Calculated properties

Compound  Space group  System  Method  Result
trigonal ordered Mg<sub>0.25</sub>Zn<sub>0.75</sub>O  P3m1, trigonal  -2.4% biaxial strain in the (0001) plane  SevenNet-0 (machine-learned potential)  energy difference ΔE with respect to the unstrained lattice 9.629 meV/atom; half-trace of the in-plane stress tensor (compression negative) -5.321 GPa
wurtzite CdSe  P6<sub>3</sub>mc, hexagonal  -1.5% uniaxial strain along [11-20]  MACE-MPA-0+D3(BJ) (machine-learned potential)  energy difference ΔE with respect to the unstrained lattice 0.673 meV/atom; σ (uniaxial, tension positive) -0.500 GPa
monoclinic IrCoSi<sub>2</sub>  P2<sub>1</sub>, monoclinic  -1.2% uniaxial strain along [001]  MACE-MPA-0 (machine-learned potential)  energy difference ΔE with respect to the unstrained lattice 1.136 meV/atom; σ (uniaxial, tension positive) -2.537 GPa
MoTe<sub>2</sub>  -  2D sheet, +2.4% biaxial strain in its plane  PET-OMat-S (machine-learned potential)  energy difference ΔE with respect to the unstrained lattice 13.04 meV/atom; average in-plane stress σ<sub>2D</sub> (+ tensile, − compressive) 2.271 N/m